Task: estimate the r2SCAN+U result for Cu3Mo2O9 in Pnma.
Answer: calculated Kane energy of the transition across the least direct gap 0.03 eV, calculated height of the onset of absorption above the band gap 0.10 eV, birefringence at 589 nm 0.121 and refractive index at 589 nm 2.39

Q: What does r2SCAN meta-GGA give for In4Se3 in Pnnm?
A: The calculated Kane energy of the transition across the least direct gap is 1.83 eV.

Q: What does r2SCAN meta-GGA give for Sr3GeO5 in P4/ncc?
A: The calculated Kane energy of the transition across the least direct gap is 0.45 eV.

Q: What does r2SCAN meta-GGA give for Mn2CrO4 in No. 15?
A: The calculated Kane energy of the transition across the least direct gap is 0.05 eV.

Task: estimate the r2SCAN meta-GGA result for Zn5SeS4 in No. 82.
Answer: calculated Kane energy of the transition across the least direct gap 11.54 eV

Q: What does r2SCAN meta-GGA give for TiSnO4 in No. 65?
A: The calculated Kane energy of the transition across the least direct gap is 0.00 eV.

Q: What does r2SCAN meta-GGA give for orthorhombic Gd2TiO5?
A: The calculated Kane energy of the transition across the least direct gap is 0.37 eV.

Q: What does r2SCAN meta-GGA give for rhodochrosite (MnCO3) in No. 167?
A: The calculated Kane energy of the transition across the least direct gap is 0.47 eV.

Task: estimate the r2SCAN meta-GGA result for Bi6TiO8(PO4)2 in No. 5.
Answer: calculated Kane energy of the transition across the least direct gap 0.05 eV

Task: estimate the r2SCAN meta-GGA result for CuGaGeTe4 in I-4.
Answer: calculated Kane energy of the transition across the least direct gap 3.59 eV

Task: estimate the r2SCAN meta-GGA result for Bi4Ti3O12 in Aea2.
Answer: calculated Kane energy of the transition across the least direct gap 0.00 eV

Task: estimate the r2SCAN meta-GGA result for CuV2O6 in No. 2 (gap: HSE06, wavelength: 193, thickness: 500).
Answer: calculated Kane energy of the transition across the least direct gap 0.05 eV

Task: estimate the r2SCAN meta-GGA result for Cd4BeS5 in No. 82.
Answer: calculated Kane energy of the transition across the least direct gap 8.70 eV

Q: What does r2SCAN meta-GGA give for thortveitite-type Sc2Si2O7 (gap: HSE06, wavelength: 589, thickness: 500)?
A: The calculated Kane energy of the transition across the least direct gap is 0.14 eV.

Q: What does r2SCAN+rVV10 give for SnTe in No. 62 (gap: HSE06, wavelength: 589, thickness: 500)?
A: The calculated Kane energy of the transition across the least direct gap is 0.02 eV.

Task: estimate the r2SCAN meta-GGA result for Ca3Ga2Si3O12 garnet.
Answer: calculated Kane energy of the transition across the least direct gap 0.00 eV

Task: estimate the r2SCAN meta-GGA result for DyAlCO in P63mc (gap: own, wavelength: 589, thickness: 500) (remark: 4f levels left out).
Answer: calculated Kane energy of the transition across the least direct gap 0.31 eV

Q: What does r2SCAN meta-GGA give for SrCa(O2)2 in No. 5 (gap: HSE06, wavelength: 589, thickness: 500)?
A: The calculated Kane energy of the transition across the least direct gap is 0.15 eV.

Q: What does r2SCAN+rVV10 give for As2Te2Se in R-3m?
A: The calculated Kane energy of the transition across the least direct gap is 1.01 eV.

Q: What does r2SCAN meta-GGA give for BaBiO(BO3) in No. 62?
A: The calculated Kane energy of the transition across the least direct gap is 0.22 eV.

Q: What does r2SCAN+rVV10 give for Sn2TeS in No. 11 (gap: HSE06, wavelength: 589, thickness: 500)?
A: The calculated Kane energy of the transition across the least direct gap is 0.62 eV.

Q: What does r2SCAN meta-GGA give for AlSiTe3 in No. 162?
A: The calculated Kane energy of the transition across the least direct gap is 0.01 eV.

Q: What does r2SCAN meta-GGA give for Cd5TeS4 in No. 82?
A: The calculated Kane energy of the transition across the least direct gap is 6.02 eV.

Task: estimate the r2SCAN+U result for yttrium francisite (YCu3O2(SeO3)2Cl).
Answer: calculated Kane energy of the transition across the least direct gap 0.00 eV, calculated height of the onset of absorption above the band gap 0.51 eV, birefringence at 589 nm 0.084 and refractive index at 589 nm 2.24